First-principles data

Formula & Symmetry & Functional & Calculated least direct gap [eV] \\
\hline
BiScTe$_3$ & #166 & r2SCAN+rVV10 & 1.27 \\